At the PBEsol + a wind-force scattering model level, the jump of one host Cu atom into a neighboring Cu vacancy in Cu2Al3 (P-3m1) (4.14 Å jump with fractional vector 0.33, 0.67, -0.68) (remark: the same calculation in r2SCAN missed its lab check; the jump passes through an intermediate minimum) shows an electron-wind parameter K = ρZ_wind for I ∥ jump vector, counted negative when the wind drives the atom along the electron flow of -86 μΩ cm.

According to LAK + a wind-force scattering model, the exchange of a solute Pt atom with a neighboring Mo vacancy in Mo (molybdenum) (Im-3m, cubic) (2.73 Å jump with fractional vector 0.5, 0.5, 0.5) (remark: the same calculation in r2SCAN missed its lab check; its sign is often wrong in transition metals) has an electron-wind parameter K = ρZ_wind for I ∥ jump vector, counted negative when the wind drives the atom along the electron flow of -213 μΩ cm.

At the RPBE + a wind-force scattering model level, the vacancy-mediated Al self-diffusion jump in Al (aluminum) (Fm-3m, cubic) (2.83 Å jump with fractional vector 0, 0.5, 0.5) (remark: the same calculation in r2SCAN missed its lab check) shows an electron-wind parameter K = ρZ_wind for I ∥ jump vector, counted negative when the wind drives the atom along the electron flow of -90 μΩ cm.

At the RPBE + a wind-force scattering model level, the jump of one solute Zn atom into a neighboring Nb vacancy in Nb (Im-3m) (2.86 Å jump with fractional vector 0.5, 0.5, 0.5) (remark: the same calculation in r2SCAN missed its lab check; its sign is often wrong in transition metals) shows an electron-wind parameter K = ρZ_wind for I ∥ jump vector, counted negative when the wind drives the atom along the electron flow of 51 μΩ cm.

According to LAK + a wind-force scattering model, the vacancy-mediated Si self-diffusion jump in HfSi (hafnium monosilicide) (Pnma, orthorhombic) (3.77 Å jump with fractional vector 0, 1, 0) (remark: the same calculation in r2SCAN missed its lab check; its sign is often wrong in transition metals) has an electron-wind parameter K = ρZ_wind for I ∥ jump vector, counted negative when the wind drives the atom along the electron flow of 282 μΩ cm.

According to PBEsol + a wind-force scattering model, the exchange of a solute Ni atom with a neighboring Au vacancy in Au (gold) (Fm-3m, cubic) (2.92 Å jump with fractional vector 0, 0.5, 0.5) (remark: the same calculation in r2SCAN missed its lab check; not relaxed in its magnetic state) has an electron-wind parameter K = ρZ_wind for I ∥ jump vector, counted negative when the wind drives the atom along the electron flow of -100 μΩ cm.

According to PBEsol + a wind-force scattering model, the exchange of a solute Al atom with a neighboring Ru vacancy in Ru (ruthenium) (P6$_{3}$/mmc, hexagonal) (2.64 Å jump with fractional vector 0.33, 0.67, 0.5) (remark: the same calculation in r2SCAN missed its lab check; its sign is often wrong in transition metals) has an electron-wind parameter K = ρZ_wind for I ∥ jump vector, counted negative when the wind drives the atom along the electron flow of 70 μΩ cm.

At the RPBE + a wind-force scattering model level, the jump of one host Au atom into a neighboring Au vacancy in AuAl (P21/m) (2.93 Å jump with fractional vector -0.38, -0.5, -0.01, from the 2e Au site whose nearest neighbor is Al at 2.59 Å to an equivalent one, cell with β = 92°) (remark: the same calculation in r2SCAN missed its lab check) shows an electron-wind parameter K = ρZ_wind for I ∥ jump vector, counted negative when the wind drives the atom along the electron flow of -201 μΩ cm.